Computed values

1. orthorhombic iron hydride (Fe8H3) (space group Pbam, orthorhombic): PBEsol net magnetic moment μ 0.0 μB/atom
2. triclinic barium strontium tantalum oxide (Ba4Sr2Ta2O11) (space group P1, triclinic): HSE06 net magnetic moment μ 0.0 μB/atom
3. YAu2Si2 (space group I4/mmm): r2SCAN net magnetic moment μ 0.0 μB/atom
4. monoclinic Li2Ga2O(BO3)2 (space group C2/c, monoclinic): HSE06 net magnetic moment μ 0.0 μB/atom
5. orthorhombic Nb3B2H3 (space group Pmmn, orthorhombic): r2SCAN net magnetic moment μ 0.0 μB/atom
6. triclinic Rh2TeBr5 (space group P-1, triclinic): r²SCAN+D4 net magnetic moment μ 0.0 μB/atom
7. orthorhombic tantalum ruthenium boride (TaRuB) (space group Pmma, orthorhombic): PBE net magnetic moment μ 0.0 μB/atom
8. hexagonal BaCu intermetallic (space group P63/mmc, hexagonal): r²SCAN+rVV10 net magnetic moment μ 0.0 μB/atom
9. rhombohedral LiLu2SbO6 (space group R3, rhombohedral): HSE06 net magnetic moment μ 0.0 μB/atom
10. hexagonal hafnium nickel arsenide (Hf2NiAs2) (space group P63/mmc, hexagonal): r2SCAN net magnetic moment μ 0.0 μB/atom
11. orthorhombic cobalt molybdenum chloride (Co2MoCl7) (space group Cmcm, orthorhombic): PBE net magnetic moment μ 0.0 μB/atom
12. Ni2PtO4 (space group Imma): r²SCAN+U net magnetic moment μ 0.0 μB/atom
13. Co2VO4 (space group Fd-3m): r²SCAN+rVV10 net magnetic moment μ 0.7 μB/atom; vs lab value: saturation moment per atom = 0.03 μB (spinel)
14. hexagonal Ir2InBi2 intermetallic (space group P63/mmc, hexagonal): r2SCAN net magnetic moment μ 0.0 μB/atom
15. rhombohedral magnesium iron tungsten oxide (Mg2FeWO6) (space group R3, rhombohedral): PBE net magnetic moment μ 0.0 μB/atom
16. tetragonal silver palladium fluoride (AgPd2F6) (space group P42/mnm, tetragonal): r2SCAN net magnetic moment μ 0.1 μB/atom
17. monoclinic C2N2SBr2 (space group P21/m, monoclinic): r²SCAN+D4 net magnetic moment μ 0.0 μB/atom
18. cubic Ba2SrSeO6 (space group Fm-3m, cubic): HSE06 net magnetic moment μ 0.0 μB/atom
19. tetragonal Mg4Pd intermetallic (space group P4/nbm, tetragonal): PBE net magnetic moment μ 0.0 μB/atom
20. orthorhombic Cs2V2HF5 (space group Amm2, orthorhombic): HSE06 net magnetic moment μ 0.0 μB/atom
21. cubic Zr4Bi3 intermetallic (space group I-43d, cubic): r2SCAN net magnetic moment μ 0.0 μB/atom
22. tetragonal Cs4TlSbCl12 (space group P4/mmm, tetragonal): r²SCAN+rVV10 net magnetic moment μ 0.0 μB/atom
23. Ca4Mg12ZrAl12 (space group I-43m): r2SCAN net magnetic moment μ 0.0 μB/atom
24. rhombohedral Ra2ThSbO6 (space group R-3, rhombohedral): r2SCAN net magnetic moment μ 0.0 μB/atom
25. hexagonal calcium yttrium silicide (Ca3Y7Si6) (space group P-62m, hexagonal): r2SCAN net magnetic moment μ 0.1 μB/atom
26. orthorhombic sodium praseodymium titanium oxide (NaPrTiO4) (space group Pmc21, orthorhombic): r2SCAN (remark: 4f moments left out) net magnetic moment μ 0.0 μB/atom
27. La4O4SeS (space group P2/c): PBE net magnetic moment μ 0.0 μB/atom
28. BaHgPb (space group P63/mmc): PBEsol net magnetic moment μ 0.0 μB/atom
29. orthorhombic Cs2GaTeI3 (space group Amm2, orthorhombic): r²SCAN+rVV10 net magnetic moment μ 0.0 μB/atom
30. orthorhombic lithium niobium oxide (Li3NbO4) (space group Imma, orthorhombic): r2SCAN net magnetic moment μ 0.0 μB/atom
31. Fe3Ir (space group P63/mmc): PBE net magnetic moment μ 0.0 μB/atom
32. cubic rubidium iron palladium fluoride (RbFePdF6) (space group F-43m, cubic): r²SCAN+U net magnetic moment μ 0.3 μB/atom